With r2SCAN+D4, we obtain for the (10-14) facet of germanium triphosphide (GeP3) [#166] an E_surf of 0.50 J m⁻².
With r2SCAN+U, we obtain for β-copper gallium oxide a net spin moment of 0.00 μB per atom.